AM05 gives ordered Ta0.5Nb0.5Ru in P4/mmm an E_form of -0.25 eV/atom. optB88-vdW gives Mo3ReS8 in Pmm2 an E_form of -0.97 eV/atom. rev-vdW-DF2 gives WTaP2I2 in P-6m2 an E_form of 0.16 eV/atom. GGA-PBE gives yttrium mercury zirconium oxide (Y2HgZrO6) in P2_1/c an E_form of -2.80 eV/atom. GGA-PBE predicts that zirconium(IV) silicate (ZrSiO4) in Cmmm has an E_form of -2.78 eV/atom. When ZrSiO4 (phase not stated) is measured, the formation enthalpy is -2023.8 kJ/mol (298 K). LAK gives scandium gallium aluminum nitride (Sc3GaAl2N6) in Amm2 (remark: doubtful: it includes the strain energy of another functional's geometry) an E_form of -1.46 eV/atom. r²SCAN predicts that CaInCo2Al8 intermetallic in Cmmm (remark: doubtful: it includes the strain energy of another functional's geometry) has an E_form of -0.29 eV/atom. GGA-PBE predicts that niobium molybdenum vanadium oxide (Nb2MoVO8) in Cmm2 (remark: not the ground state; doubtful: it includes the strain energy of another functional's geometry) has an E_form of -2.27 eV/atom. LDA predicts that Sc2InAlO6 in R3 (remark: doubtful: it includes the strain energy of another functional's geometry) has an E_form of -3.20 eV/atom. r²SCAN gives BAl7N8 in Cm (remark: doubtful: it includes the strain energy of another functional's geometry) an E_form of -1.53 eV/atom. GGA-PBEsol predicts that ordered Ba0.5Sr0.5F2 in R-3m has an E_form of -3.93 eV/atom. revTPSS gives Ge11C in Cm (remark: doubtful: it includes the strain energy of another functional's geometry) an E_form of 0.19 eV/atom. SCAN predicts that Fe4CoNi2 intermetallic in R-3m (remark: doubtful: it includes the strain energy of another functional's geometry) has an E_form of -0.10 eV/atom. GGA-PBE gives CrNbCN in R3m an E_form of -0.51 eV/atom. GGA-PBEsol gives barium iron nickel oxide (Ba2FeNiO6) in P4/mmm (remark: doubtful: it includes the strain energy of another functional's geometry) an E_form of -1.77 eV/atom. LDA gives PTaC2 in P3m1 (remark: doubtful: it includes the strain energy of another functional's geometry) an E_form of 0.43 eV/atom. PBE+U gives gadolinium tin silicide (Gd2SnSi2) in P4/mbm an E_form of -0.64 eV/atom. GGA-PBE predicts that yttrium scandium nitride (Y3Sc4N7) in C2/m (remark: doubtful: it includes the strain energy of another functional's geometry) has an E_form of -1.85 eV/atom. GGA-PBE gives stannite Cu2HgSiTe4 in I-42m (remark: doubtful: it includes the strain energy of another functional's geometry) an E_form of -0.12 eV/atom. r²SCAN gives ordered PbHf0.5Ti0.5O3 in P4/mmm (remark: doubtful: it includes the strain energy of another functional's geometry) an E_form of -2.68 eV/atom. SevenNet-l3i5 (machine-learned potential) gives Al3BAs4 in P-43m an E_form of -0.27 eV/atom. GGA-PBE gives ZnSiBi2 in R3m an E_form of 0.25 eV/atom. PBE+U predicts that MgGdPb in Pnma has an E_form of -0.39 eV/atom. PET-OMAD-S (machine-learned potential) predicts that MgSnN2 in P3m1 has an E_form of -0.35 eV/atom.